Simulation summary

Q: What does DFT-PBE give for ZrNbMn (Imma) (uniaxial strain ε = +0.8% along [001])?
A: The total magnetic moment per atom is 0.1 Bohr magnetons per atom.

Task: estimate the DFT-r2SCAN result for CaNi2O3 (Immm).
Answer: total magnetic moment per atom 0.0 Bohr magnetons per atom

Q: What does DFT-HSE06 give for KFeTe2 (C2/c)?
A: The total magnetic moment per atom is 0.0 Bohr magnetons per atom.

Task: estimate the DFT-r2SCAN result for CsK2Cr2F9 (P-62c).
Answer: total magnetic moment per atom 0.0 Bohr magnetons per atom

Q: What does DFT (LDA) give for Cr3Si (Fm-3m) (remark: doubtful)?
A: The total magnetic moment per atom is 0.3 Bohr magnetons per atom.

Q: What does DFT-r2SCAN give for WVO3F2 (Cmcm)?
A: The total magnetic moment per atom is 0.4 Bohr magnetons per atom.

Task: estimate the DFT-r2SCAN result for TlFeInO3 (Pnma).
Answer: total magnetic moment per atom 0.0 Bohr magnetons per atom

Q: What does DFT-PBEsol give for FeMoSi2 (P21) (+4.5% shear strain between [010] and [100])?
A: The total magnetic moment per atom is 0.1 Bohr magnetons per atom.